K2BrCl in P4/mmm
functional: revPBE
remark: doubtful: it includes the strain energy of another functional's geometry
mixing energy relative to KCl and KBr in the Pm-3m structure: 6.707 meV per atom